Simulation summary

With r2SCAN+D3(BJ)-ATM, we obtain for CsRb5OTe2 in Cm a formation energy of -1.2 eV/atom.
With DFT (LDA), we obtain for LaAlPb intermetallic in I41md a formation energy of -0.4 eV/atom.
Calculations on CrRh5 intermetallic in Cmmm with DFT-PBEsol yield a formation energy of -0.1 eV/atom.
With DFT-r2SCAN, we obtain for the titanium nickel germanide TiNiGe in Pnma a formation energy of -0.7 eV/atom.
With MACE-MPA-0 (machine-learned potential), we obtain for CdHg2ZnTeS3 in Amm2 a formation energy of -0.4 eV/atom.
Calculations on Pt4Pd3In intermetallic in I4/mmm with AM05 yield a formation energy of -0.2 eV/atom.
Calculations on Zr2Al in P-62m with PET-MAD-S 1.6 (machine-learned potential) yield a formation energy of -0.2 eV/atom.
Calculations on SnCd4S2Te3 in R3m with MACE-MPA-0 (machine-learned potential) yield a formation energy of -0.4 eV/atom.
With SCAN+rVV10, we obtain for the rubidium thallium sulfide RbTlS in P3m1 a formation energy of -0.9 eV/atom.
Calculations on Na2MgI4 in I4/mmm with BLYP yield a formation energy of -1.2 eV/atom.
With r2SCAN+SOC, we obtain for LuTaN2 in P63/mmc a formation energy of -1.7 eV/atom.
Calculations on Hf2TiN2 in R-3m with BEEF-vdW yield a formation energy of -1.4 eV/atom.